Calculated properties

O atom in an interstitial position near the boundary between orthorhombic HfO2(100) and amorphous SiO2, 1.2 Å into the amorphous SiO2 from interface 1, bonded to 2 O at charge +2, bonded to 1 Hf + 1 Si at charge -2 / HSE06 (remark: one site in one model; includes a wider rearrangement of the stack; the defect moves or rebonds away from this site; its depth differs with its charge; this method missed its lab check) / E(+1/0) − EV, with EV of amorphous SiO2 2.33 eV / CTL (+1/0) depth below the a-SiO2 CBM 5.15 eV
an extra In atom in amorphous Pd80Si20, relaxed from the largest voids, mean over sites / PBEsol on r²SCAN geometries (remark: not checked against measurements; a learned potential made the glass) / E_sol (ref. bulk In) -0.56 eV / solution energy at the saddle point of the lowest-barrier hop, relative to bulk In 0.48 eV
CHF3 adsorbed on fluorinated bixbyite Y2O3(111), with 3.1 bridging F per nm², coverage 0.52 per nm², intact / r²SCAN+rVV10 / shortest bond length between an F atom of the adsorbate and an Y atom of the surface 2.61 Å / largest change in C–F bond distance upon adsorption 0.025 Å / largest change in C–H bond distance upon adsorption -0.002 Å
gas-phase reaction Hf(N(CH3)2)3Cp + SiH(NH2)3 → HfH(N(CH3)2)3 + Si(NH2)3(cyclo[CHCHCHCHCH]), second reactant: a molecular model of a hydride on nitride; surface modeled: silicon nitride / ωB97X-D3(BJ) / ΔSr(T = 298 K, P = 1 bar) 21.8 J/(mol K) / zero-point energy correction to the reaction enthalpy -8.5 kJ mol⁻¹
Si substituting for Mo at the coincidence interface of tetragonal MoSi2(110) with β-Si3N4(0001), substituting for Mo 2.3 Å from the interface plane, one antisite atom per 0.53 nm², matched at 3:1 surface cells, rotated by 29.9°, Si3N4 strained by 3.1% and 2.8% / r2SCAN (remark: not checked against measurements; an idealized interface, with no sites tried inside the Si3N4; the two sides sheared, so it depends on the coverage; the antisite atom relaxes over 1 Å off that site) / segregation energy relative to a substitutional site in bulk MoSi2 (negative = favorable segregation) -2.43 eV
SiHCl adsorbed on Si/Ti-terminated C54-TiSi2(131) (axes a < b < c) / rev-vdW-DF2 / total net Bader charge summed over the adsorbate atoms -0.61 e / Δφ on adsorption at 1.11 nm² per adsorbate 0.22 eV / largest harmonic frequency of the adsorbed species 1603 1/cm
HfF4(100), ligand transfer F* + HBr → Br* + HF, which hands Br to a top Hf atom (originally bonded to 6 F), 1.52 nm² cell / ωB97M-V//r²SCAN+rVV10 (remark: r2SCAN+rVV10 missed its lab check on barriers; a lower path may exist; a more strongly bound state lies off this path) / overall barrier height with desorption, max(Ej − Ei) for state j after state i 0.87 eV
MoSi2 (molybdenum disilicide) (space group No. 139), freestanding nanowire (growth direction [100], diameter 2.04 nm), 78 atoms per repeat, as Mo26Si52 / PBEsol on rescaled r²SCAN geometries (remark: not checked against measurements) / excess energy with respect to bulk at 0 K 0.460 eV atom⁻¹ / effective surface energy γ_eff at 0 K (excess energy per nominal area) 2.82 J/m²
an O vacancy holding one H in amorphous InGaZnO4 of low density (4.75 g/cm³), mean over sites / r²SCAN + transition-state theory (remark: a learned potential made the glass; not checked against measurements) / log10(k/s⁻¹) of the lowest-barrier metal-to-metal H hop at 100 °C, q = +1 -6.2 / log10(k/s⁻¹) of the lowest-barrier metal-to-metal H hop at 250 °C, q = +1 -0.4
reaction Ru(cymene)(chd)* → Ru(chd)* + cymene* on Ru(10-15) precovered with 0.6 cymene per nm², 1.69 nm² cell, chd: 1,3-cyclohexadiene, cymene: p-cymene / optB88-vdW//rev-vdW-DF2 (remark: the same calculation in rev-vdW-DF2 missed its lab check on clean surfaces' barriers; the barrier may be far too high, as the path may not begin at the reactant's lowest pose; the search may have missed a lower arrangement of the layer; the clean surface was searched harder than the layer) / transition-state destabilization relative to the clean surface, both energies referenced to the gas (positive = less stable) 0.51 eV
GaN (gallium nitride), interstitial Mo atom, charge +1, spin 1/2, about C3v symmetry, nucleus: Ga with 4 N at 1.82 to 2.20 Å and 1 Mo at 2.30 Å, 2.3 Å from the atom with the most spin, mean of 3 alike / PBEsol on HSE06 geometries / nuclear quadrupole coupling constant (NQCC) of gallium-69 -79.3 MHz / atomic spin population (Voronoi partitioning) 0.006 electrons
wurtzite Zn0.67Mg0.33O with In on 4.17% of the cation sites and compensating vacancies on 2.08% of the cation sites, stress-free, one quasi-random Zn29Mg16In2O48 cell, uniform polarization reversal through the layered hexagonal structure / r2SCAN (remark: the same calculation in r2SCAN+rVV10 missed its lab check; real films switch at far lower fields) / ideal coercive field from the steepest point of the switching energy profile, forward 9.4 MV/cm / intrinsic coercive field for backward switching, from the steepest slope of the energy path 8.1 MV/cm
Bi monomer at a close-packed step on Pt(100) / transition-state theory on PBEsol with r²SCAN+rVV10's prefactor (remark: the same calculation in r2SCAN+rVV10 missed its lab check on barriers) / ledge-diffusion hop rate per path along the step bottom at 25 °C 5200 s⁻¹ / ledge-diffusion hop rate per path along the step bottom at 100 °C 280000 s⁻¹ / ledge-diffusion hop rate per path along the step bottom at 250 °C 2.6e+07 s⁻¹ / ledge-diffusion hop rate per path along the step bottom at 400 °C 3.2e+08 s⁻¹
indium gallium oxide (amorphous, 1 In per 1 Ga), O atom (bonded to 2 In and 1 Ga; 3.06 Å from the defect) at an O vacancy (charge +2; the missing O was bonded to 3 Ga; nearest metals Ga at 2.0 Å, Ga at 2.2 Å, Ga at 2.3 Å, Ga at 3.2 Å and In at 3.5 Å) / r2SCAN (remark: not checked against measurements; a learned potential made the glass; without the cell's charged background, about 0.2 eV higher per unit of positive charge; with the core hole its sign may differ) / O 1s binding energy shift without final-state effects, relative to the O average in the defect-free film -0.27 eV / change in the atom's initial-state O 1s binding energy on introducing the defect 0.10 eV
clean W(110) surface, F atom (bonded to 2 W of the surface; one of 2 alike) of reacted SF4 (split into S (on W) and 4 × F (on W)), coverage 0.88 per nm² / PBEsol ΔSCF on r²SCAN+rVV10 geometries (remark: its lab check passed, but had no case like this; other products may be lower) / binding energy of the F 1s photoemission line (zero at the Fermi level, calibrated using one measured line) 684.56 eV
reactant complex (RC) for the ligand-exchange reaction RhCl3 + SiH2I2 → RhCl2I + SiH2ClI in the gas phase, singlet / r²SCAN-D4//ωB97X-D3(BJ) (remark: not checked against measurements; a ground state's spin is unsure) / H_rel (298 K, separated reactants as zero) -86.0 kJ mol⁻¹
c-boron nitride, Si-on-B substitution, net spin 1 μB at charge 0 and 0 μB at charge -1 / HISS (remark: one charge is never the lowest (negative U); from an extrapolated curve; such barriers missed their lab check, and real ones can be far lower) / height of the crossing point above the initial-state minimum in the configuration coordinate diagram, electron capture at q = 0 0.49 eV / nonradiative electron capture barrier in the Marcus approximation, charge state 0 before capture 0.39 eV / Marcus-theory energy barrier to hole capture, initial charge -1 1.01 eV
interfacial Ge in the Ir(111)/Ti-TiN(111) coincidence interface (Ti-terminated TiN), one solute atom per 1.02 nm², matched at 16:13 surface cells, rotated by 13.9°, TiN strained by 0.8% and 0.8% / r2SCAN (remark: not checked against measurements; an idealized interface, with no sites tried inside the TiN; the conductor would break within itself first) / solute free-surface segregation energy, Ir fracture surface vs bulk Ir substitutional site (negative if favourable) -1.84 eV
monoclinic hafnium oxide (space group No. 14), Ir-on-Hf substitution, charge -2, spin 1/2, about C1 symmetry, nucleus: Ir with 4 O at 1.93 to 2.08 Å and 1 Hf at 2.85 Å, part of the defect and with the most spin / PBEsol on HSE06 geometries (remark: transition-metal guests' couplings missed their lab check; this charge is never the stable one; the orbital term is left out, and may be large; the isotropic part lacks core polarization) / anisotropic ¹⁹³Ir hyperfine constant b (A∥ = a + 2b) -22.9 MHz
SiO2(101) (α-cristobalite, single SiOH: 4.9 nm⁻²), surface O atom (bonded to Si, and to Sb of the adsorbate; 0.3 Å below the adsorbate-free surface's top heavy atom) beside the adsorbed product of the step O-Sb(NMe2)2* + H → O-Sb(NMe2)* + HNMe2 (earlier: Sb(NMe2)3 binds at O-H and loses NMe2 as HNMe2), coverage 0.61 per nm² / r²SCAN on r²SCAN+rVV10 geometries (remark: the product may have lower forms) / O Bader charge (ground state) -1.48 e
silicon nitride wet-etch step in which aqueous F⁻ with NH4⁺ breaks the Si-N bond of the model cluster Si(OH)2F-NHSiH3, 3 further explicit waters, etchant at 1 mol/L, its parts already together, associative path / B3LYP-D4/C-PCM (remark: this method missed its lab check; ωB97M-V's Si-N barriers are far below those from measured etch rates) / ΔG at 25 °C from the lower to the upper of the two points defining the ωB97M-V barrier 37.6 kJ mol⁻¹
amorphous In-Ga-Zn oxide (In:Ga:Zn = 4:1:1), O atom (bonded to 3 In; to 4 In without the defect; 2.84 Å from the defect) at an O vacancy (charge +2; the missing O was bonded to 2 In and 1 Ga; nearest metals Ga at 2.2 Å, In at 2.3 Å, In at 2.4 Å, Zn at 3.0 Å and In at 3.0 Å) / LAK on r²SCAN geometries (remark: such values missed their lab check; a learned potential made the glass; includes a lasting rearrangement of the glass) / nuclear quadrupole coupling constant C_Q of ¹⁷O 5.35 MHz
Ni3Al (trinickel aluminide) (space group No. 221), one S atom captured by the Ni monovacancy, S next to 8 Ni and 4 Al, including the vacancy's formation, S taken from H2S with release of H2, removed Ni referred to the pure element / r²SCAN+rVV10 on rescaled r²SCAN geometries (remark: not checked against measurements; run without spin, though r2SCAN would give the crystal moments) / solution energy without ZPE correction 0.34 eV / energy of solution corrected for zero-point vibrations using r2SCAN frequencies 0.23 eV
amorphous In-Ga oxide (In:Ga = 1:5), Ga atom (bonded to 4 O; 3.62 Å from the defect) at an O vacancy (charge +2; the missing O was bonded to 3 Ga; nearest metals Ga at 2.0 Å, Ga at 2.0 Å, Ga at 2.3 Å, Ga at 2.8 Å and Ga at 3.0 Å) / HSE06 on r²SCAN geometries (remark: such values missed their lab check; a learned potential made the glass) / ⁷¹Ga quadrupolar coupling constant C_Q 18.3 MHz
Zr (zirconium) (space group No. 194), substitutional Ga atom / PBEsol on r²SCAN geometries (remark: not checked against measurements) / dissolution energy of Ga, referenced to bulk Ga -0.98 eV
complex of Al(CH2)(CH3)Cl with NH3 produced in the gas-phase abstraction reaction between Al(CH3)2Cl and NH2, doublet / PBE0-D3(BJ)//ωB97X-D3(BJ) (remark: not checked against measurements) / H_rel (298 K, separated reactants as zero) -145.5 kJ mol⁻¹
bixbyite indium oxide (space group No. 206), Cd-on-In substitution, charge +1, spin 1, on the In site with 6 O at a mean 2.19 Å, about C2 symmetry, nucleus: In with 6 O at 2.13 to 2.19 Å, 2.19 Å from the atom with the most spin, mean of 2 alike / r²SCAN on HSE06 geometries (remark: a lower, rearranged state exists) / quadrupolar coupling constant CQ of ¹¹⁵In -94.1 MHz / atomic spin population (Voronoi partitioning) -0.007 electrons
gas-phase ligand-exchange reaction In(CH3)3 + GeH4 → InH(CH3)2 + GeH3CH3 / ωB97X-D3(BJ) / ΔS‡ (298 K, 1 bar, singlet path, vs. separated reactants) -158.3 J/(mol K) / ΔZPVE from the separated reactants to the singlet TS 8.2 kJ mol⁻¹
dissociation of adsorbed Ir(cyclo[C(CHCH3)CHCHCHCH]) into adsorbed Ir and adsorbed cyclo[C(CHCH3)CHCHCHCH] on Ir(111) precovered with 3.9 N per square nanometre, 1.03 nm² cell / harmonic transition-state theory on r²SCAN+rVV10//rev-vdW-DF2 (remark: the same calculation in rev-vdW-DF2 missed its lab check on clean surfaces' barriers; DFT didn't follow the whole path) / log10 of the forward rate constant in s⁻¹ at 200 °C -14.0 / log10 of the forward rate constant in s⁻¹ at 300 °C -9.3 / log10 of the forward rate constant in s⁻¹ at 400 °C -6.0 / common logarithm of the rate constant of the back reaction in s⁻¹ per site, at 300 °C and unit coverages -4.9
beta-silicon nitride, Tc-on-Si substitution, charge -2, spin 1/2, about C1 symmetry, nucleus: Si with 4 N at 1.64 to 1.77 Å, 3.03 Å from the atom with the most spin / PBEsol on HSE06 geometries / atomic spin population (Voronoi partitioning) 0.019 electrons
Cd adatom on free-standing 1H-WSe2 monolayer with a WSe_6 vacancy, one W removed with all six nearest Se, where it lands, in a periodic sheet of 74 atoms / r²SCAN+rVV10 / ε_HOMO relative to E_vac on the atom's side -5.26 eV / E_LUMO vs. vacuum level on the side with the atom -5.06 eV
amorphous In-Ga-Zn oxide (In:Ga:Zn = 5:1:6), Zn atom (bonded to 4 O; 2.00 Å from the defect) at an O vacancy (charge +2; the missing O was bonded to 4 Zn; nearest metals Zn at 2.0 Å, Zn at 2.1 Å, Zn at 2.1 Å, Zn at 2.3 Å and Ga at 3.3 Å) / r2SCAN (remark: such values missed their lab check; a learned potential made the glass) / C_Q (e²qQ/h) of ⁶⁷Zn 34.4 MHz / quadrupolar asymmetry 0.21